- La2Zr2O7(110) with a Cu3VS4(110) overlayer: r2SCAN+rVV10 work of interfacial separation 0.830 J/m², minimum atom–atom distance between film and substrate 1.87 angstrom, potential step due to the interface dipole 0.790 eV
- Zr4TiN5 [I4/m, #87]: r2SCAN meta-GGA mass density 6.91 g/cm3, formation energy with respect to competing phases 49 meV atom⁻¹, cohesive energy per atom 7.04 eV atom⁻¹, DOS(EF) 0.37 per eV per atom
- Al2O3 covered by W3Pt: r2SCAN meta-GGA (remark: a learned potential made the glass) metal work function after separation from the dielectric 4.54 eV, unrelaxed W_sep 2.28 J/m²
- double-layer NiTe2: r2SCAN+rVV10 (remark: this method failed a lab check: work of separation) interlayer separation energy 0.573 J/m²
- CaSnF4 [P4/mmm, #123]: r2SCAN meta-GGA shear modulus G 31 GPa, Young modulus 83 GPa
- CaSb2O6(10-12) with a HfO2(010) [Pbca] overlayer, coincidence cell 2: r2SCAN+rVV10 work of interfacial separation 1.86 J/m², minimum atom–atom distance between film and substrate 1.92 angstrom, potential step due to the interface dipole -0.388 eV
- ZnSiO3(100) with a Ca2Sn(100) overlayer: r2SCAN+rVV10 work of interfacial separation 2.64 J/m², minimum atom–atom distance between film and substrate 2.28 angstrom, potential step due to the interface dipole -0.591 eV
- Fm-3m Ag(111) on I-42m Ag2ZnSnS4(001): r2SCAN+rVV10 minimum atom–atom distance between film and substrate 2.71 angstrom, potential step due to the interface dipole 0.0652 eV
- ZrO2 covered by IrSc: r2SCAN with HSE06 band edges (remark: a learned potential made the glass; doubtful) φBp 4.18 eV
- K2O(111) with a LiGa(111) overlayer, coincidence cell 3: r2SCAN+rVV10 minimum atom–atom distance between film and substrate 1.72 angstrom, potential step due to the interface dipole 2.39 eV
- ZrO2 covered by AlCu: r2SCAN with HSE06 band edges (remark: a learned potential made the glass; doubtful) φBp 4.21 eV
- MnAl3 [I4/mmm, #139]: r2SCAN meta-GGA mass density 3.92 g/cm3, formation energy with respect to competing phases 4 meV atom⁻¹, cohesive energy per atom 3.72 eV atom⁻¹, DOS(EF) 0.40 per eV per atom; vs lab value: MnAl3 (phase not stated): density = 3.896 g/cm³ (X-ray)
- SrY2O4(001) on top of Si(111): r2SCAN+rVV10 with HSE06 band edges barrier height for holes going from the film to the substrate -3.94 eV, barrier height for electrons going from the substrate to the film 0.250 eV
- TiAl3(001) with a CoGe(001) overlayer: r2SCAN+rVV10 work of interfacial separation 4.21 J/m², minimum atom–atom distance between film and substrate 2.32 angstrom, work function of the film minus that of the substrate -0.225 eV
- monoclinic Al2O3(100) on top of HfSe3(001): r2SCAN+rVV10 with HSE06 band edges barrier height for holes going from the film to the substrate -2.17 eV, barrier height for electrons going from the substrate to the film 3.65 eV
- hexagonal BN(0001) with a Na3As(0001) overlayer: r2SCAN+rVV10 work of interfacial separation 0.241 J/m², minimum atom–atom distance between film and substrate 3.03 angstrom, potential step due to the interface dipole 0.359 eV
- InP(110) with a NbFeSb(110) overlayer: r2SCAN+rVV10 work of interfacial separation 2.51 J/m², minimum atom–atom distance between film and substrate 2.21 angstrom, potential step due to the interface dipole -0.0969 eV
- ZrTe3 [P2_1/m, #11]: r2SCAN+rVV10 work of adhesion Wad on MgO(001) (r2SCAN+rVV10) 0.37 J/m², specific interfacial energy σ with the (001) face of MgO calculated using r2SCAN+rVV10 1.09 J/m²
- film of CuAu3(110) on CdP2(100): r2SCAN+rVV10 with HSE06 band edges (remark: this method failed a lab check: a barrier's change between two metals on one substrate) φBn 1.11 eV, φBp 1.01 eV
- NaMgF3(101) on top of Cu2ZnSnS4(001), coincidence cell 3: r2SCAN+rVV10 with HSE06 band edges barrier height for holes going from the film to the substrate -4.61 eV, barrier height for electrons going from the substrate to the film 3.67 eV
- CaBe2Ge2-type YIr2Si2: r2SCAN meta-GGA B0 194 GPa
- film of Fe(110) on KNdTe2(0001): r2SCAN+rVV10 with HSE06 band edges (remark: this method failed a lab check: a barrier's change between two metals on one substrate; 4f levels left out) φBn 1.77 eV, φBp -0.181 eV
- film of LaZn(100) on NaH(100): r2SCAN+rVV10 with HSE06 band edges (remark: this method failed a lab check: a barrier's change between two metals on one substrate) φBn 1.52 eV, φBp 3.38 eV
- rhombohedral MoS2(0001) with a Bi2TeO5(100) overlayer: r2SCAN+rVV10 work of interfacial separation 0.355 J/m², minimum atom–atom distance between film and substrate 3.21 angstrom, potential step due to the interface dipole -0.113 eV
- YPo(100) with an YH2(111) overlayer: r2SCAN+rVV10 work of interfacial separation 0.809 J/m², minimum atom–atom distance between film and substrate 2.21 angstrom, work function of the film minus that of the substrate -0.457 eV
- Nb2O5(100) with a monoclinic HfZrO4(10-2) [ferroelectric hafnia (210)] overlayer: r2SCAN+rVV10 work of interfacial separation 1.92 J/m², minimum atom–atom distance between film and substrate 1.98 angstrom, potential step due to the interface dipole -0.688 eV
- D03 Fe3Ga [Fm-3m], (211) surface: r2SCAN meta-GGA E_vac − EF 4.25 eV
- monolayer CH stacked on monolayer PtSe2: HSE06 with r2SCAN's spin-orbit shift calculated band gap of the bottom layer 1.74 eV, calculated band gap of the top layer 4.32 eV
- tetragonal GeO2(110) with a CuInS2(101) overlayer: r2SCAN+rVV10 work of interfacial separation 0.976 J/m², minimum atom–atom distance between film and substrate 2.26 angstrom, potential step due to the interface dipole -0.244 eV
- ZrH2(101) with a TaSi2(0001) overlayer, coincidence cell 2: r2SCAN+rVV10 work of interfacial separation 2.76 J/m², minimum atom–atom distance between film and substrate 1.94 angstrom, work function of the film minus that of the substrate 0.493 eV
- SnSb2Te4 on GeS: r2SCAN+rVV10 with HSE06 band edges (remark: this method failed a lab check: barrier for holes) barrier height for holes going from the bottom layer to the top layer -0.500 eV
- Fm-3m TiC(100) on I41/amd ScVO4(110): r2SCAN+rVV10 (remark: this method failed a lab check: work of separation) work of interfacial separation 1.19 J/m²